First-principles data

Formula; Symmetry; Case; Method; Result
Sn3S4; No. 12; hole-type charge carriers; HSE06 + SOC; "thermopower at room temperature for a doping level of 1e+18 cm⁻³ 406 uV/K; thermopower at room temperature for a doping level of 1e+19 cm⁻³ 218 uV/K; thermopower at room temperature for a doping level of 1e+20 cm⁻³ 86 uV/K; thermopower at room temperature for a doping level of 1e+21 cm⁻³ 49 uV/K"
TaN (tantalum nitride); No. 109; at T = 600 K; r²SCAN; "κ_ph 180 W/m-K; lattice thermal conductivity without isotope scattering 180 W/m-K; phonon thermal conductivity for a grain size of 100 nm 57 W/m-K; lattice thermal diffusivity 52 mm²/s; volumetric specific heat at constant volume 3.54 MJ/(m³ K); heat-capacity-weighted relative anharmonic linewidth (% of phonon frequency) 0.17"